First-principles data

Q: What does r²SCAN with spin–orbit coupling give for ZnGeO3 (Pmma)?
A: The valence-band spin splitting Δv is 0.00 meV, the VB spin-splitting coefficient α is 0.00 eV Å, the energy separation of the spin-split conduction bands is 0.00 meV and the conduction-band spin-splitting coefficient α is 0.00 eV Å.

Task: estimate the r²SCAN with spin–orbit coupling result for SrGa2As2 (P63/mmc).
Answer: valence-band spin splitting Δv 0.00 meV, VB spin-splitting coefficient α 0.00 eV Å, energy separation of the spin-split conduction bands 0.00 meV and conduction-band spin-splitting coefficient α 0.00 eV Å

Q: What does r²SCAN with spin–orbit coupling give for Ba4PtRe2O12 (C2/m)?
A: The valence-band spin splitting Δv is 0.00 meV, the VB spin-splitting coefficient α is 0.00 eV Å, the energy separation of the spin-split conduction bands is 0.00 meV and the conduction-band spin-splitting coefficient α is 0.00 eV Å.

Q: What does r²SCAN with spin–orbit coupling give for Li2MgCdCl6 (R3)?
A: The valence-band spin splitting Δv is 21 meV and the energy separation of the spin-split conduction bands is 0.00 meV.

Task: estimate the r²SCAN with spin–orbit coupling result for C8H14O6 (P21).
Answer: valence-band spin splitting Δv 1 meV and energy separation of the spin-split conduction bands 0.00 meV

Q: What does r²SCAN with spin–orbit coupling give for BeO (P63/m)?
A: The valence-band spin splitting Δv is 0.00 meV, the VB spin-splitting coefficient α is 0.00 eV Å, the energy separation of the spin-split conduction bands is 0.00 meV and the conduction-band spin-splitting coefficient α is 0.00 eV Å.

Q: What does r²SCAN with spin–orbit coupling give for KBePaS4 (P21/m)?
A: The valence-band spin splitting Δv is 0.00 meV, the VB spin-splitting coefficient α is 0.00 eV Å, the energy separation of the spin-split conduction bands is 0.00 meV and the conduction-band spin-splitting coefficient α is 0.00 eV Å.

Q: What does r²SCAN with spin–orbit coupling give for Rh2Se2BrCl (Cm)?
A: The valence-band spin splitting Δv is 4 meV and the energy separation of the spin-split conduction bands is 2 meV.

Task: estimate the r²SCAN with spin–orbit coupling result for K2Be(SeO4)2·2H2O (P21/c).
Answer: valence-band spin splitting Δv 0.00 meV, VB spin-splitting coefficient α 0.00 eV Å, energy separation of the spin-split conduction bands 0.00 meV and conduction-band spin-splitting coefficient α 0.00 eV Å

Task: estimate the r²SCAN with spin–orbit coupling result for K2(OH)Cl (P21/m).
Answer: valence-band spin splitting Δv 0.00 meV, VB spin-splitting coefficient α 0.00 eV Å, energy separation of the spin-split conduction bands 0.00 meV and conduction-band spin-splitting coefficient α 0.00 eV Å

Q: What does r²SCAN with spin–orbit coupling give for Na3Sr3Sb2P (P-62m)?
A: The valence-band spin splitting Δv is 0.00 meV and the energy separation of the spin-split conduction bands is 0.00 meV.

Q: What does r²SCAN with spin–orbit coupling give for C20H14N6PdS4 (P-1)?
A: The valence-band spin splitting Δv is 0.00 meV, the VB spin-splitting coefficient α is 0.00 eV Å, the energy separation of the spin-split conduction bands is 0.00 meV and the conduction-band spin-splitting coefficient α is 0.00 eV Å.

Task: estimate the r²SCAN with spin–orbit coupling result for V2O5 (C2/m).
Answer: valence-band spin splitting Δv 0.00 meV, VB spin-splitting coefficient α 0.00 eV Å, energy separation of the spin-split conduction bands 0.00 meV and conduction-band spin-splitting coefficient α 0.00 eV Å

Q: What does r²SCAN with spin–orbit coupling give for Sr3MgPtO6 (R-3c)?
A: The valence-band spin splitting Δv is 0.00 meV, the VB spin-splitting coefficient α is 0.00 eV Å, the energy separation of the spin-split conduction bands is 0.00 meV and the conduction-band spin-splitting coefficient α is 0.00 eV Å.

Q: What does r²SCAN with spin–orbit coupling give for Cs8ZrMo6O24 (C2/m)?
A: The valence-band spin splitting Δv is 0.00 meV, the VB spin-splitting coefficient α is 0.00 eV Å, the energy separation of the spin-split conduction bands is 0.00 meV and the conduction-band spin-splitting coefficient α is 0.00 eV Å.

Task: estimate the r²SCAN with spin–orbit coupling result for C17H13FO2 (P-1).
Answer: valence-band spin splitting Δv 0.00 meV, VB spin-splitting coefficient α 0.00 eV Å, energy separation of the spin-split conduction bands 0.00 meV and conduction-band spin-splitting coefficient α 0.00 eV Å

Q: What does r²SCAN with spin–orbit coupling give for C20H14CdO10 (P-1)?
A: The valence-band spin splitting Δv is 0.00 meV, the VB spin-splitting coefficient α is 0.00 eV Å, the energy separation of the spin-split conduction bands is 0.00 meV and the conduction-band spin-splitting coefficient α is 0.00 eV Å.

Q: What does r²SCAN with spin–orbit coupling give for C16H12N2O4S (P-1)?
A: The valence-band spin splitting Δv is 0.00 meV, the VB spin-splitting coefficient α is 0.00 eV Å, the energy separation of the spin-split conduction bands is 0.00 meV and the conduction-band spin-splitting coefficient α is 0.00 eV Å.

Task: estimate the r²SCAN with spin–orbit coupling result for Sr2PdO4 (Pbam).
Answer: valence-band spin splitting Δv 0.00 meV, VB spin-splitting coefficient α 0.00 eV Å, energy separation of the spin-split conduction bands 0.00 meV and conduction-band spin-splitting coefficient α 0.00 eV Å

Task: estimate the r²SCAN with spin–orbit coupling result for C7H14Cl2N6OS2 (P-1).
Answer: valence-band spin splitting Δv 0.00 meV, VB spin-splitting coefficient α 0.00 eV Å, energy separation of the spin-split conduction bands 0.00 meV and conduction-band spin-splitting coefficient α 0.00 eV Å

Q: What does r²SCAN with spin–orbit coupling give for Re3S4Br (P21/c)?
A: The valence-band spin splitting Δv is 0.00 meV, the VB spin-splitting coefficient α is 0.00 eV Å, the energy separation of the spin-split conduction bands is 0.00 meV and the conduction-band spin-splitting coefficient α is 0.00 eV Å.

Q: What does r²SCAN with spin–orbit coupling give for YZr3F15 (C2/c)?
A: The valence-band spin splitting Δv is 0.00 meV, the VB spin-splitting coefficient α is 0.00 eV Å, the energy separation of the spin-split conduction bands is 0.00 meV and the conduction-band spin-splitting coefficient α is 0.00 eV Å.

Q: What does r²SCAN with spin–orbit coupling give for changchengite (BiIrS)?
A: The valence-band spin splitting Δv is 370 meV and the energy separation of the spin-split conduction bands is 33 meV.

Task: estimate the r²SCAN with spin–orbit coupling result for RhPSe (P21/c).
Answer: valence-band spin splitting Δv 0.00 meV, VB spin-splitting coefficient α 0.00 eV Å, energy separation of the spin-split conduction bands 0.00 meV and conduction-band spin-splitting coefficient α 0.00 eV Å

Q: What does r²SCAN with spin–orbit coupling give for Ga2Br2Cl (P-1)?
A: The valence-band spin splitting Δv is 0.00 meV, the VB spin-splitting coefficient α is 0.00 eV Å, the energy separation of the spin-split conduction bands is 0.00 meV and the conduction-band spin-splitting coefficient α is 0.00 eV Å.

Q: What does r²SCAN with spin–orbit coupling give for Cs3BiO3 (P213)?
A: The valence-band spin splitting Δv is 0.00 meV and the energy separation of the spin-split conduction bands is 0.00 meV.

Task: estimate the r²SCAN with spin–orbit coupling result for LiAgGeF6 (P-31c).
Answer: valence-band spin splitting Δv 0.00 meV, VB spin-splitting coefficient α 0.00 eV Å, energy separation of the spin-split conduction bands 0.00 meV and conduction-band spin-splitting coefficient α 0.00 eV Å

Task: estimate the r²SCAN with spin–orbit coupling result for BaInP (P3m1).
Answer: valence-band spin splitting Δv 0.00 meV, VB spin-splitting coefficient α 0.08 eV Å, energy separation of the spin-split conduction bands 4 meV and conduction-band spin-splitting coefficient α 0.14 eV Å

Task: estimate the r²SCAN with spin–orbit coupling result for Ta2Co2AlSb (I-42d).
Answer: valence-band spin splitting Δv 8 meV, VB spin-splitting coefficient α 0.18 eV Å, energy separation of the spin-split conduction bands 0.00 meV and conduction-band spin-splitting coefficient α 0.06 eV Å

Q: What does r²SCAN with spin–orbit coupling give for ScHS (P-6m2)?
A: The valence-band spin splitting Δv is 0.00 meV and the energy separation of the spin-split conduction bands is 0.00 meV.

Task: estimate the r²SCAN with spin–orbit coupling result for ordered WTe0.5Se1.5 (P-6m2).
Answer: valence-band spin splitting Δv 390 meV and energy separation of the spin-split conduction bands 7 meV

Task: estimate the r²SCAN with spin–orbit coupling result for LiGaO2 (Pna21).
Answer: valence-band spin splitting Δv 0.00 meV and energy separation of the spin-split conduction bands 0.00 meV